OH-functionalized amorphous SiO$_{2}$ (4.1 groups/nm²), reaction (O)2ZrCl2* + H2O → (O)2ZrCl(OH)* + HCl (co-reactant's ligand exchange; following O-H* + ZrCl4 → O-ZrCl3* + HCl and then O-H* + O-ZrCl3* → (O)2ZrCl2* + HCl; the grafted Zr is bonded to two O and one OH of the surface), simulation cell of area 1.45 nm² by HSE06-D3(BJ)//r2SCAN+rVV10 (remark: not checked against measurements; includes a rearrangement of the surface; one patch of a glass that a learned potential made) => ΔE$_{ads}$ of the pre-reaction complex (negative when bound) -1.04 eV
(2×1)-reconstructed Ge(100) surface with each dimer atom capped by a single F, etch step F2(g) → F (on a further Ge and a further Ge) + F (on the site's neighbour Ge), with the surface's Ge-Ge parted (the first reaction of F2 near the Ge-Ge back bond of (*Ge)2(*GeF)GeF), in-plane cell area of 1.28 nm² by rev-vdW-DF2//r2SCAN+rVV10 (remark: not checked against measurements) => ΔE$_{ads}$ prior to reaction (< 0 when bound) -0.19 eV, energy of the product state with respect to the non-interacting reactants -4.68 eV